First-principles data

[r²SCAN] a random wurtzite Ga0.25In0.75N alloy: lattice constant a = 3.454 Å, lattice constant c = 5.585 Å, mean Ga-N bond length = 1.980 Å, mean In-N bond length = 2.155 Å
[PBEsol] polar orthorhombic (Pca21) ZrO2 with uncompensated vacancies on 3.12% of the O sites, (111) film at +2% biaxial strain, Zr32O62 cell (remark: not checked against measurements): lattice constant a = 5.298 Å, lattice constant b = 5.091 Å, lattice constant c = 5.085 Å